* Al3PtTiW [Amm2], -3% uniaxial strain parallel to [010]: r²SCAN a 4.238 Å, b lattice parameter 3.529 Å, unit-cell parameter c 11.99 Å, density ρ 9.406 g cm⁻³, average nearest-neighbor distance ⟨d_NN⟩ 2.616 Å, smallest first-neighbour distance of tungsten 2.600 Å
* AlB4N5 [I-4m2], external pressure of 10 GPa: r²SCAN a 2.619 Å, unit-cell parameter c 18.98 Å, density ρ 3.578 g cm⁻³, average nearest-neighbor distance ⟨d_NN⟩ 1.597 Å, smallest first-neighbour distance of nitrogen 1.573 Å, longest center-to-vertex distance in the N coordination polyhedron 1.582 Å
* delta-Al3Pd2: r²SCAN a 4.211 Å, unit-cell parameter c 5.176 Å, density ρ 6.138 g cm⁻³, average nearest-neighbor distance ⟨d_NN⟩ 2.536 Å, smallest first-neighbour distance of aluminum 2.529 Å, longest center-to-vertex distance in the Al coordination polyhedron 3.045 Å; vs expt.: a = 4.22, c = 5.15 Å (Ni2Al3 type (D5_13), hexagonal, X-ray diffraction), density 6.132 g/cm³ (X-ray)
* AsHMgRa [P3m1]: HSE a 4.560 Å, unit-cell parameter c 5.303 Å, density ρ 5.673 g cm⁻³, average nearest-neighbor distance ⟨d_NN⟩ 2.295 Å
* Se5SnZn4 [Imm2], (001) plane strained biaxially by +1%: r²SCAN a 4.073 Å, b lattice parameter 21.93 Å, unit-cell parameter c 5.653 Å, density ρ 5.097 g cm⁻³, average nearest-neighbor distance ⟨d_NN⟩ 2.497 Å, smallest first-neighbour distance of zinc 2.437 Å
* CrF6Rb [R-3]: r²SCAN a 7.459 Å, unit-cell parameter c 7.441 Å, density ρ 3.494 g cm⁻³, average nearest-neighbor distance ⟨d_NN⟩ 1.915 Å
* NbAs (niobium arsenide) [I41md]: r²SCAN a 3.456 Å, unit-cell parameter c 11.78 Å, density ρ 7.919 g cm⁻³, average nearest-neighbor distance ⟨d_NN⟩ 2.625 Å, smallest first-neighbour distance of arsenic 2.625 Å, longest center-to-vertex distance in the As coordination polyhedron 2.629 Å; vs expt.: a = 3.452, c = 11.68 Å (NbAs type), density 7.93 g/cm³ (tetragonal)
* rutile vanadium dioxide [P42/mnm], external pressure of 10 GPa: r²SCAN a 4.481 Å, unit-cell parameter c 2.800 Å, density ρ 4.899 g cm⁻³, average nearest-neighbor distance ⟨d_NN⟩ 1.893 Å, smallest first-neighbour distance of vanadium 1.893 Å, longest center-to-vertex distance in the V coordination polyhedron 1.894 Å; vs expt.: VO2 (C4 (rutile type), P42/mnm) at ambient pressure: density 4.65 g/cm³; VO2 (rutile, P42/mnm) at ambient pressure: a = 4.53, c = 2.869 Å (tetragonal high-temperature phase)